Within r2SCAN+rVV10, the etch step (*O)3Si(NH2) + HF(g) → (*O)3SiF + NH3(g) (HF replacing NH2, with a neighbouring group of the surface as the proton's relay) on (101) face of α-cristobalite SiO2 carrying 4.9 NH2 per nm² (simulation cell of 1.63 nm²) (remark: the surface is metastable, as it has a lower form) is found to have a highest occupied level of the slab relative to the vacuum level before reaction of -5.93 eV, a vacuum-aligned LUMO level of the starting slab of -0.50 eV, a highest occupied energy level of the slab relative to vacuum after the reaction step and removal of any gaseous product of -5.89 eV and a lowest unoccupied eigenvalue of the reacted slab, referenced to the vacuum level, with no gas-phase products present of -0.65 eV.

Within r2SCAN+rVV10, the etch step (*N)2(*NH)SiF + HF(g) + NH3(g) → (*N)(*NH)SiF2 + *NH + NH3(g) (HF breaking the Si-N back bond (to *N), with NH3 as the proton's relay) on F/NH-terminated β-Si3N4(0001) (6.0 F/nm², 6.0 NH/nm²) (simulation cell of 1.50 nm²) (remark: one edge is a state of the slab's back; the product has a lower form) is found to have a highest occupied energy level of the slab relative to vacuum after the reaction step and removal of any gaseous product of -6.26 eV and a lowest unoccupied eigenvalue of the reacted slab, referenced to the vacuum level, with no gas-phase products present of -1.65 eV.

Within r2SCAN+rVV10, the etch step (*Ge)SiF3 + HF(g) + H2O(g) → *GeH + H2O(g) + SiF4(g) (HF breaking the last Si-Ge back bond, with H2O as the proton's relay) on slab of Ge(111) whose top-layer atoms are each capped with one H (simulation cell of 1.25 nm²) (remark: its k-points omit Γ, so the gap may be too wide) is found to have a highest occupied level of the slab relative to the vacuum level before reaction of -5.08 eV and a vacuum-aligned LUMO level of the starting slab of -3.59 eV.

The reaction B(C2H5)3(g) + H* → B(C2H5)2* + C2H6(g) (exchange with a surface group; the molecule's C atom bonds to the surface group's H atom, and the rest of the molecule stays on the surface) at a surface Al atom on AlN(0001) under H coverage (top layer 75% H-covered, surface cell of 1.00 nm²) was studied in r2SCAN+rVV10 (remark: its k-points omit Γ, so the gap may be too wide), where its highest occupied level of the slab relative to the vacuum level before the reaction equals -8.14 eV, its E_LUMO − E_vac of the slab before reaction equals -4.11 eV and its highest occupied level of the slab relative to the vacuum level after the reaction and removal of any gaseous product equals -6.11 eV.